Calculated properties

| Formula | Symmetry | System | Method | Result |
|---|---|---|---|---|
| GaTi₄N₂S | P6̄m2, hexagonal | - | MACE-MPA-0 (machine-learned potential) | enthalpy of formation -1.43 eV/atom |
| CsInO2 | R3m | - | r2SCAN0 | calculated bandgap energy 4.68 eV |
| ordered Cd₀.₂Zn₀.₈S₀.₈Se₀.₂ | I4̄m2, tetragonal | - | SCAN+rVV10 | average electron effective mass 0.17 m0 |
| PtSeTe | P-3m1 | -1.5% uniaxial strain along [1-100] | HSE06+D3(BJ) | electronic DOS in a window of about ±0.2 eV centered on the Fermi energy 0.280 states/eV per atom; strain energy per atom 2.216 meV atom⁻¹; longitudinal stress in uniaxial tension (+) or compression (−) -2.229 GPa |